DFT results

HSE06 gives the (100) surface of Ir$_2$BaBAs (space group I4mm, tetragonal) (film 11.9 angstroms in thickness) a work function φ of 3.67 eV.

r²SCAN+rVV10 gives Ca$_{Mg}$ in ordered Mg$_{0.5}$Zn$_{1.5}$Ga (space group Immm, orthorhombic) (1-in-6 replacement) a near-Fermi-level density of states (DOS, window half-width ≈ 0.4 eV) of 0.249 states/eV per atom.

PBEsol predicts that ThCuAsO (space group P4/nmm) has a mean atomic volume of 16.1 Å³ per atom.

r2SCAN predicts that the (11$\bar{2}$0) surface of Sn$_2$Pd$_3$Mg$_2$ (space group R3m, rhombohedral) (film 9.0 angstroms in thickness) has a mean nearest-neighbour distance of 2.680 angstrom, a film thickness t from the outermost nuclear positions of 7.099 angstrom and a closest atom–atom distance of 2.598 angstrom.

HLE16 gives Pd$_{Al}$ in 3R-AlCuO$_2$ (1-in-13 replacement) a total spin magnetic moment of the cell of 1.001 Bohr magnetons and a maximum atom-resolved spin moment of 0.549 Bohr magnetons.

PET-OMat-S (machine-learned potential) gives Al$_2$PdPt$_8$ (space group C2/m, monoclinic) a bulk modulus B$_0$ of 210 GPa.

LAK predicts that CdBiAsO5 (space group P-1) has a calculated bandgap energy of 3.69 eV.

r²SCAN+D3(BJ) predicts that neutral V$_{Te}$ in SnHfS$_2$Te$_2$ (space group P$\bar{3}$m1, trigonal) (24-atom simulation cell, with respect to the elemental phases) has a formation enthalpy of 3.29 eV.

LDA predicts that neutral V$_{Ge}$ (9-fold site) in Ni$_4$TiHf$_2$Ge$_4$ (space group Immm, orthorhombic) (33-atom supercell) has a near-Fermi-level density of states (DOS, window half-width ≈ 0.4 eV) of 0.482 states/eV per atom.

mBEEF predicts that BiIn$_2$IrO$_8$ (space group Cmmm, orthorhombic) (remark: not the ground state) has a calculated bandgap energy of 0.00 eV.

SevenNet-0 (machine-learned potential) predicts that neutral Si$_{Ag}$ (site 2 of 4) in Al$_8$Ag$_4$CaSi (space group P4mm, tetragonal) (28-atom simulation cell, with respect to the elemental phases) has a formation enthalpy of 0.15 eV.

r2SCAN gives the (10-10) surface of Y3PdIn2Al3 (space group P-62m) (18.5 Å film) a near-Fermi-level density of states (DOS, window half-width ≈ 0.2 eV) of 0.474 states/eV per atom.

HSEsol predicts that neutral V$_{Na}$ in a sheet of TaNaOCl$_4$ (28-atom supercell) has a conduction band minimum below the vacuum level of 8.49 eV.

optB88-vdW predicts that the (100) surface of LaPtInGa2 (space group P4/nmm) (4.4 Å film) has a work function φ of 3.85 eV.

r2SCAN gives Ru$_{Rh}$ in GaRhVTi (space group F$\bar{4}$3m, cubic) (1-in-8 replacement) a unit-cell edge length a of 6.130 angstrom, an average nearest-neighbor distance at the 8-coordinate dopant site of 2.638 angstrom and a volume change per atom of -0.087 %.

N12 predicts that the (100) surface of AgBa$_2$ (space group I4/mmm, tetragonal) (film 12.2 angstroms in thickness) has a work function φ of 2.40 eV.